r2SCAN meta-GGA predicts that a Ge vacancy near the interface of GeO2 on Ge(001) (3.5 Å into the Ge from interface 1, at a site bonded to 4 Ge) (remark: one site in one model; shallow levels aren't counted; a nearby site is lower; a lower state of another sort isn't counted) has a stable charge state at the Ge VBM of -1 e and a stable charge q with the Fermi energy at the bottom of the Ge conduction band of -2 e.